DFT results

LC-ωPBE-D3(BJ)/SMD//B3LYP-D4 gives HF2⁻ attack on a Sn(OH)F2-OSn(OH)3 cluster representing SnO2 with Sn–O bond rupture in aqueous medium (1 M etchant, 3 more waters treated explicitly, bond from the metal to the incoming group forms first) (remark: this method missed its lab check; the metal has fewer neighbors than in many solids, so may react far more easily than its film; the metal may hold too few waters; ωB97M-V's barriers on metals are below measured ones; forms with a further bridge, which can be much lower, were left out) a ΔG‡(25 °C, largest rise from reactants or any earlier minimum) of 85.3 kJ/mol and a base-10 logarithm of the per-bond Eyring rate in s⁻¹ at 25 °C and an etchant concentration of 1 mol L⁻¹ of -2.2.
HISS predicts that a threefold-coordinated Ga atom with one dangling bond and three N neighbours, near the interface between SiO2 and GaN(1-100) (0.7 Å into the GaN from interface 2, total charge 0, reaction: Ga• + H2O → Ga-OH + H) (remark: one path at one site in one model; the end was held apart, and is no minimum; not checked against measurements) has a final-state energy, EFS, with the bare neutral dangling bond and H2O in the gas phase as the energy zero of 1.52 eV.
r2SCAN+rVV10//rev-vdW-DF2 predicts that solid Zr2(acac)2(OiPr)6 (crystal of discrete molecules packed in P-1, 1 f.u. in the primitive cell) (remark: the same calculation in rev-vdW-DF2 missed its lab check on differences between like compounds; melting and decomposition are ignored; the volume may be wrong, to judge by measurements) has a log10 of the 100 °C saturation vapor pressure in Pa of -1.4 and a log10 of the 150 °C saturation vapor pressure in Pa of 1.4.
HISS gives Sc substituting for Y in cubic yttrium(III) oxide (Y sublattice position coordinated by 6 O atoms, mean separation 2.28 Å, total spin magnetization 1 μB (charge state +1), 0 μB (charge state 0)) (remark: the host also self-traps holes; from an extrapolated curve; such barriers missed their lab check, and real ones can be far lower) a height of the crossing point above the initial-state minimum in the configuration coordinate diagram, hole capture at q = 0 of 0.07 eV and a Marcus barrier for hole capture in charge state 0 of 0.08 eV.
LDA on r2SCAN+rVV10 geometries gives a free-standing (001) film of 6 cation layers cut from antipolar orthorhombic (Pbca) ZrO2 (indexed on a 10.1 × 5.3 × 5.1 Å cell, bare, doped with 1 Si for Zr per 53 Å² cell, dopants in the outermost cation layer) (remark: the same calculation in r2SCAN+rVV10 missed its lab check) an E_seg(Si) relative to a mid-film site (negative means segregation is preferred) of -2.470 eV per Si.
optB88-vdW//rev-vdW-DF2 gives the elementary step HCOOH* ⟶ CHOH* + O* on an Ir(211) surface precovered with hexafluoroacetylacetonate at 1.6 nm⁻² (1.82 nm² cell, hfac: hexafluoroacetylacetonate) (remark: not checked against measurements) a reaction energy with each species adsorbed separately of -0.05 eV.
PBEsol gives the band of the Ge-H stretch of GeH bonded to three Ge (one mode per cell) at the reacting site after the step SiH3CH3(g) → SiH2CH3* + H* (at the two atoms of one dimer (bare Ge and bare Ge)) on bare Ge(001)-2×1 (cell area 2.6 nm²) (remark: not checked against measurements; the product may have lower forms; rough, from few k-points) a per-cell infrared absorption intensity summed over x and y in the surface plane of 16 km/mol.
r2SCAN+rVV10//rev-vdW-DF2 gives the reaction Al(CH3)2Cl* → Al(CH3)2* + Cl* on Al-terminated γ-TiAl(110) precovered with 7.3 Br per nm² (surface cell area 1.37 nm²) (remark: the same calculation in rev-vdW-DF2 missed its lab check on clean surfaces' barriers; the layer has a lower arrangement that the search missed; the surface itself rearranges; may include a further rebuilding of the surface; any barrier to entering the layer is left out; the slab's lower magnetic state isn't used) a transition-state energy referenced to the vapour-phase reactant of -0.68 eV.
HSE06 gives Ge on La's site next to N on O's site in hexagonal La2O3 (space group P-3m1) (charge +3, spin 1/2, on the O site with 4 La at a mean 2.39 Å, about C1 symmetry, nucleus: N with 1 O at 1.35 Å, 1 Ge at 1.91 Å and 2 La at 2.71 to 2.86 Å, part of the defect and with the most spin) a ¹⁴N isotropic hyperfine coupling constant of 28.0 MHz, a ¹⁴N anisotropic hyperfine constant b (A∥ = a + 2b) of 33.0 MHz, a spin density integrated over the atom's Voronoi cell of 0.637 electrons, a s contribution to the site's PAW-sphere spin magnetisation of 0.018 electrons and an integrated p spin density inside the atomic PAW sphere of 0.418 electrons.
HSE06 predicts that B substituting for Ga paired with Fe substituting for Ga in GaN (gallium(III) nitride) (charge +1, spin 3, about C1 symmetry, nucleus: B with 3 N at 1.52 to 1.53 Å, part of the defect, 3.16 Å from the atom with the most spin) (remark: a state with opposed spins is lower; not HSE06's ground state) has a ¹¹B quadrupolar coupling constant CQ of 3.70 MHz, a η_EFG of 0.03, a spin density integrated over the atom's Voronoi cell of 0.013 electrons, a s contribution to the site's PAW-sphere spin magnetisation of 0.001 electrons and an integrated p spin density inside the atomic PAW sphere of 0.001 electrons.
r²SCAN predicts that one additional Ge atom in an amorphous SiOₓ network with x = 1.5 (q = 0, average of the lowest-energy sites of the cells) (remark: this method missed its lab check; the glass is a bond-switching model) has a nearest-neighbour distance from Ge of 2.30 Å.
PBEsol on HSE06 geometries predicts that Si substituting for B paired with a N monovacancy in cubic boron nitride (charge -1, spin 1/2, about C1 symmetry, nucleus: B with 3 N at 1.54 to 1.56 Å and 1 Si at 2.14 Å, with the most spin) has an isotropic ¹¹B hyperfine coupling constant of 160 MHz, a ¹¹B anisotropic hyperfine constant b (A∥ = a + 2b) of 25.9 MHz, a ¹¹B quadrupolar coupling constant CQ of 0.41 MHz and a spin density integrated over the atom's Voronoi cell of 0.342 electrons.